DFT results

Zn2SiO4 (amorphous), reaction Si-O + HCl → Si-Cl + H-O of one molecule with one Si-O bond, at one 1.65 Å bond picked as typical, with the attacked Si bonded to 4 O, and the leaving O to 1 Si and 2 Zn at angles of 117° and 134° to the bond, in the product | r2SCAN+rVV10 (remark: a learned potential made the glass; other bonds change too; the molecule splits at another bond first; the attacked bond doesn't fully break) | Si···O separation of the attacked centre and the leaving atom: 1.72 Å | d(Si–Cl) between the attacked atom and the Cl from the molecule: 2.46 Å | r(Cl_mol···H_transferred): 2.64 Å | r(leaving O···transferred H): 1.00 Å
porous organosilicate glass (SiCOH) with two methyl groups to three Si (modelled as Si27C18O45H54), reaction Si-O + H2S → Si-SH + H-O of one molecule with one Si-O bond, at one 1.63 Å bond picked for a low product, with the attacked Si bonded to 3 O and 1 C, and the leaving O to 2 Si at an angle of 151° to the bond, with the molecule beside it, before it reacts | r2SCAN+rVV10 (remark: the glass is a bond-switching model) | Si···O separation of the attacked centre and the leaving atom: 1.63 Å | d(Si–S) between the attacked atom and the S from the molecule: 6.40 Å | r(S_mol···H_transferred): 1.34 Å | r(leaving O···transferred H): 6.19 Å
H-free amorphous silicon oxycarbide with 9 at.% C (Si42C10O64 model), reaction Si-O + HBr → Si-Br + H-O of one molecule with one Si-O bond, at one 1.67 Å bond picked for a low product, with the attacked Si bonded to 4 O, and the leaving O to 2 Si at an angle of 133° to the bond, with the molecule beside it, before it reacts | r2SCAN+rVV10 (remark: the glass is a bond-switching model) | Si···O separation of the attacked centre and the leaving atom: 1.66 Å | d(Si–Br) between the attacked atom and the Br from the molecule: 5.82 Å | r(Br_mol···H_transferred): 1.46 Å | r(leaving O···transferred H): 4.92 Å
amorphous SiO2 containing one OH for every six silicon atoms (simulated as Si36O75H6), reaction Si-O + CH3OH → Si-OCH3 + H-O of one molecule with one Si-O bond, at one 1.63 Å bond picked for a low transition state, with the attacked Si bonded to 4 O, and the leaving O to 2 Si at an angle of 136° to the bond, with the molecule beside it, before it reacts | r2SCAN+rVV10 (remark: the glass is a bond-switching model; other bonds change too) | Si···O separation of the attacked centre and the leaving atom: 1.63 Å | d(Si–O) between the attacked atom and the O from the molecule: 4.31 Å | r(O_mol···H_transferred): 0.97 Å | r(leaving O···transferred H): 4.83 Å